{"compound": "cubic RuSr₂H₆", "space_group": "Fm3̄m", "method": "PBEsol", "minimum optical phonon frequency ω_min at the Γ point (imaginary modes negative) [cm-1]": 135.0, "⟨ε_∞⟩": 4.470, "directionally averaged long-wavelength refractive index": 2.114, "optical anisotropy Δn (n_e − n_o)": 0.000}
{"compound": "rhombohedral PtY₂Te", "space_group": "R3̄m", "method": "GAM", "formation energy [eV per atom]": -0.76}
{"compound": "tetragonal SnCu₂Ni₂", "space_group": "I4mm", "method": "LDA", "formation energy [eV per atom]": 0.05}
{"compound": "orthorhombic stannous oxide", "space_group": "Pmn2₁", "system": "-2% (001) biaxial strain", "method": "r²SCAN+rVV10", "remark": "doubtful", "cell parameter along the c axis [angstrom]": 4.139}
{"compound": "tetragonal Al₂Pt₃Sc", "space_group": "P4/mmm", "method": "LDA", "atomic volume [Å³ per atom]": 15.0}
{"compound": "tetragonal Cu₂IrTi", "space_group": "P4/nmm", "method": "HSE06", "formation energy [eV per atom]": -0.37}
{"compound": "monoclinic HgBa₂O₂Br₂", "space_group": "C2/m", "method": "r²SCAN+D4", "minimum optical phonon frequency ω_min at the Γ point (imaginary modes negative) [cm-1]": 64.72, "⟨ε_∞⟩": 3.651, "directionally averaged long-wavelength refractive index": 1.911}
{"compound": "rhombohedral ordered CoPSe₀.₂₅S₀.₇₅", "space_group": "R3", "system": "-1.2% (101̄0) biaxial strain", "method": "PBEsol", "static k value": 27.2}